Computed values

With r2SCAN+rVV10, we obtain for trigonal Cs₂Ba₂SrO₄ (P3m1) a volume of 23.2 A^3/atom.
With r2SCAN+D4, we obtain for monoclinic Al₅Ta₂₄Se₄₉ (Pm) a volume of 24.0 A^3/atom.